Q: What does DFT-r2SCAN give for P on Ge's site next to Y on Ge's site in alpha-quartz GeO2 [P3121] (charge 0, C1 symmetry, local vibrational mode: the 5th highest of 9, in a phonon gap)?
A: The mode kinetic energy fraction on the defect P is 0.31, the kinetic energy distribution (KED) fraction for the more strongly contributing of 2 O atoms located 1.56 Å from the defect P is 0.27, the mode kinetic energy fraction on O at 1.54 Å from the defect's P is 0.16, the mode kinetic energy fraction on O at 1.49 Å from the defect's P is 0.11, the kinetic energy fraction of the mode localized on a Ge atom near the defect is 0.05 and the KE(O)/KE(mode) for O at 1.56 Å from defect P (lower ratio of 2 such atoms) is 0.03.

Task: estimate the DFT-r2SCAN result for the Si–Al complex (SiGa–AlGa) in wurtzite GaN (charge +1, Cs symmetry, local vibrational mode: the 3rd highest of 9 found about its light atoms, mainly a stretch of N-Si) (remark: further local modes may be missing; may lie within the host's longitudinal optical band).
Answer: mode kinetic energy fraction on N at 1.78 Å from the defect's Si 0.55, mode kinetic energy fraction on the defect Si 0.19 and mode kinetic energy fraction on N at 1.88 Å from the defect's Al 0.02

Q: What does DFT-r2SCAN give for the P–Mg complex (PIn–MgIn) in zinc-blende InP [F-43m] (charge 0, C1 symmetry, local vibrational mode: the 9th highest of 12 found about its light atoms, in a phonon gap) (remark: further local modes may be missing)?
A: The mode kinetic energy fraction on the defect Mg is 0.26, the fraction of the mode's kinetic energy on one P atom 2.25 Å from the defect P atom is 0.07, the fraction of the mode's kinetic energy on a P atom 2.55 Å from the defect's Mg atom is 0.07, the mode kinetic energy fraction on the defect P is 0.07, the kinetic energy fraction of the mode localized on the larger contributor of the 2 P neighbors at 2.51 Å from the defect Mg is 0.04 and the normalised kinetic energy distribution (KED) weight of the In atom contributing more to the mode out of 2 nearby is 0.04.

Q: What does DFT-r2SCAN give for O on F's site next to O on F's site in CaF2 [Fm-3m] (charge +1, D2h symmetry, local vibrational mode: the highest of 2, mainly a stretch of O-O)?
A: The kinetic energy distribution (KED) fraction for one of the two O atoms in the defect is 0.50, the fractional contribution to the mode's kinetic energy from the defect's other oxygen atom is 0.50 and the displacement angle θ relative to ⟨100⟩ (other O of the two in the defect) is 0 °.

Q: What does DFT-r2SCAN give for N on O's site next to Si on La's site in hexagonal La2O3 [P-3m1] (charge +2, at a 4-fold site of O, C1 symmetry, local vibrational mode: the 4th highest of 5)?
A: The mode kinetic energy fraction on the defect Si is 0.35, the mode kinetic energy fraction on O at 1.66 Å from the defect's Si is 0.33, the mode kinetic energy fraction on O at 1.68 Å from the defect's Si is 0.14, the mode kinetic energy fraction on O at 1.65 Å from the defect's Si is 0.13, the mode kinetic energy fraction on the defect N is 0.03 and the angle between the c axis and the displacement of the defect Si atom is 46 °.

Task: estimate the DFT-r2SCAN result for the H–vacancy complex (H_i–Va_O) in bromellite (BeO) (charge -1, Cs symmetry, local vibrational mode: the 2nd highest of 3).
Answer: mode kinetic energy fraction on the defect H 0.92, kinetic energy fraction of the mode localized on the larger contributor of the 2 Be neighbors at 1.36 Å from the defect H 0.02, fraction of the mode's kinetic energy on a Be atom 1.36 Å from the defect's H atom (smaller fraction of 2 such atoms) 0.02 and angle between the c axis and the displacement of the defect H atom 87 °

Q: What does DFT-r2SCAN give for the O–N complex (O_i–N_Ge) in diamond-cubic Ge [Fd-3m] (at the measured lattice, charge +1, Cs symmetry, local vibrational mode: the 2nd highest of 5)?
A: The mode kinetic energy fraction on the defect N is 0.85, the mode kinetic energy fraction on the defect O is 0.07, the fraction of the mode's kinetic energy on a Ge atom 1.75 Å from the defect's O atom is 0.04 and the vibration angle of the defect's N atom from a ⟨110⟩ direction is 3 °.

Task: estimate the DFT-r2SCAN result for the O–Hf complex (O_i–Hf_Y) in bixbyite Y2O3 (charge -1, C1 symmetry, local vibrational mode: the 3rd highest of 3, mostly of atoms other than the defect's O) (remark: may lie within the host's longitudinal optical band).
Answer: fraction of the mode's kinetic energy on one O atom 2.65 Å from the defect O atom 0.18, kinetic energy fraction of the mode localized on an O atom near the defect 0.07, fraction of the mode's kinetic energy on one O atom 2.49 Å from the defect O atom 0.06, fraction of the mode's kinetic energy on one O atom 2.58 Å from the defect O atom 0.06, fraction of the mode's kinetic energy on one O atom 2.53 Å from the defect O atom 0.05 and fraction of the mode's kinetic energy on one O atom 2.71 Å from the defect O atom 0.04

Task: estimate the DFT-r2SCAN result for the H–Re complex (H_i–Re_Mo) in molybdenite (MoS2) [P63/mmc] (2H polytype, at the measured lattice, charge 0, Cs symmetry, local vibrational mode: the 2nd highest of 3, a bend or wag of H across its bond to S).
Answer: mode kinetic energy fraction on the defect H 0.98 and angle between the c axis and the displacement of the defect H atom 35 °

Q: What does DFT-r2SCAN give for the Cu–Si complex (Cu_i–Si_Hf) in baddeleyite-type HfO2 (charge 0, C1 symmetry, local vibrational mode: the 2nd highest of 2, mainly a stretch of O-Si)?
A: The kinetic energy distribution (KED) fraction for the more strongly contributing of 2 O atoms located 1.64 Å from the defect Si is 0.53, the KE(O)/KE(mode) for O at 1.64 Å from defect Si (lower ratio of 2 such atoms) is 0.23 and the mode kinetic energy fraction on the defect Si is 0.17.

Task: estimate the DFT-r2SCAN result for the Ti–Mg complex (TiSi–MgSi) in β-Si3N4 (charge -1, C1 symmetry, local vibrational mode: the 2nd highest of 4, mostly of atoms other than the defect's Mg) (remark: may lie within the host's longitudinal optical band).
Answer: kinetic energy distribution (KED) fraction for the more strongly contributing of 2 N atoms located 1.93 Å from the defect Mg 0.29 and KE(N)/KE(mode) for N at 1.93 Å from defect Mg (lower ratio of 2 such atoms) 0.26

Q: What does DFT-r2SCAN give for the P–Mg complex (PC–MgSi) in 4H-SiC [P63mc] (4H polytype, charge 0, Cs but nearly C3v symmetry, local vibrational mode: the 3rd highest of 4, mostly of atoms other than the defect's Mg, in a phonon gap)?
A: The fraction of the mode's kinetic energy on a C atom 2.52 Å from the defect's Mg atom is 0.67, the kinetic energy fraction of the mode localized on a Si atom near the defect is 0.06 and the fraction of the mode's kinetic energy on a C atom 2.02 Å from the defect's Mg atom is 0.03.

Q: What does DFT-r2SCAN give for the H–C complex (H_i–C_As) in cubic BAs [F-43m] (charge -1, C3v symmetry, local vibrational mode: the 5th highest of 7 found about its light atoms, in a phonon gap) (remark: further local modes may be missing)?
A: The fraction of the mode's kinetic energy on a B atom 1.21 Å from the defect's H atom is 0.69, the mode kinetic energy fraction on the defect C is 0.08 and the mode kinetic energy fraction on the defect H is 0.08.

Task: estimate the DFT-r2SCAN result for the N–Mg complex (NO–MgHf) in Hf1 O4 Zr1 [Pc] (polar orthorhombic phase, Hf and Zr in alternate (001) planes, charge +3, at a 3-fold site of O, C1 symmetry, local vibrational mode: the 2nd highest of 3, an asymmetric O-N-O stretch).
Answer: mode kinetic energy fraction on the defect N 0.62, mode kinetic energy fraction on O at 1.27 Å from the defect's N 0.20 and mode kinetic energy fraction on O at 1.26 Å from the defect's N 0.17

Task: estimate the DFT-r2SCAN result for the H–C complex (H_i–C_As) in zinc-blende AlAs (charge 0, C3v symmetry, local vibrational mode: the 9th highest of 9, 2-fold degenerate, in a phonon gap).
Answer: modal KE fraction (nearby As, 3rd highest value of 6) 0.04, fraction of the mode's kinetic energy on a nearby As atom (4th largest contribution among 6 such atoms) 0.03, fraction of the mode's kinetic energy on a nearby As atom (5th largest contribution among 6 such atoms) 0.03, fraction of the mode's kinetic energy on a nearby As atom (6th largest contribution among 6 such atoms) 0.03 and mode kinetic energy fraction on the defect H 0.02

Task: estimate the DFT-r2SCAN result for the N–F complex (NO–FO) in wurtzite ZnO (charge +1, Cs symmetry, local vibrational mode: the only one).
Answer: mode kinetic energy fraction on the defect N 0.87, fraction of the mode's kinetic energy on a Zn atom 1.90 Å from the defect's N atom 0.05, fraction of the mode's kinetic energy on a Zn atom 1.92 Å from the defect's N atom 0.03 and angle between the c axis and the displacement of the defect N atom 38 °